monoclinic zirconium dioxide (space group P21/c), La substituting for Zr neighboring H at an interstitial site (La_Zr–H_i), charge -1, spin 1/2, about C1 symmetry, nucleus: Zr with 7 O at 2.14 to 2.23 Å and 1 H at 2.37 Å, with the most spin
functional: r2SCAN on HSE06 geometries
remark: hardly checked against measurements for such a metal; this charge is never the stable one; much of the isotropic part may be the PAW potential's error; the isotropic part is numerically unsure by about 3 MHz; the orbital term is left out, and may be large; the isotropic part lacks core polarization; in a test radical the isotropic part was over 25% off the all-electron value
isotropic ⁹¹Zr hyperfine coupling a: 51.6 MHz